gaseous WCl3(NH2) (name: amidotrichlorotungsten) was studied in ωB97X-D3(BJ), where its energy of zero-point vibrations equals 0.796 eV, its smallest harmonic wavenumber equals 48 1/cm and its maximum harmonic vibrational wavenumber equals 3649 1/cm.
gaseous WI6 (name: tungsten hexaiodide) was studied in ωB97X-D3(BJ) (remark: the neutral has a lower form), where its energy of zero-point vibrations equals 0.095 eV and its maximum harmonic vibrational wavenumber equals 200 1/cm.
Within ωB97X-D3(BJ), gaseous Ni(CO)3(PMe3)⁺ (doublet, cation of: tricarbonyl(trimethylphosphine)nickel) is found to have an energy of zero-point vibrations of 3.772 eV.
Within ωB97X-D3(BJ), gaseous MoCl5(NH2)⁻ (doublet, anion of: amidopentachloromolybdenum) is found to have an energy of zero-point vibrations of 0.882 eV.
Within ωB97X-D3(BJ), gaseous BH(NMe2)⁺ (singlet, cation of: (dimethylamido)hydridoboron) is found to have an energy of zero-point vibrations of 2.582 eV.
Within ωB97X-D3(BJ), gaseous TiPhCl3 (name: trichloro(phenyl)titanium) is found to have an energy of zero-point vibrations of 2.598 eV.
Within ωB97X-D3(BJ), gaseous SiMe2(OMe)2 (name: dimethoxydimethylsilane) is found to have an energy of zero-point vibrations of 4.358 eV.
gaseous WOF2⁻ (doublet, anion of: difluorooxotungsten) was studied in ωB97X-D3(BJ), where its energy of zero-point vibrations equals 0.166 eV.
gaseous PBr⁺ (doublet, cation of: phosphorus monobromide) was studied in ωB97X-D3(BJ), where its energy of zero-point vibrations equals 0.036 eV and its harmonic frequency ωe equals 576 1/cm.
gaseous ZnEt(SMe)⁻ (doublet, anion of: ethyl(methanethiolato)zinc) was studied in ωB97X-D3(BJ), where its energy of zero-point vibrations equals 2.777 eV.
Within ωB97X-D3(BJ), gaseous [(LiCl)2]⁻ (doublet, rearranged, anion of: lithium chloride dimer) (remark: the ion is at best metastable) is found to have an energy of zero-point vibrations of 0.100 eV.
gaseous Si(NH2)(OMe)3 (name: aminotrimethoxysilane) was studied in ωB97X-D3(BJ), where its energy of zero-point vibrations equals 4.234 eV.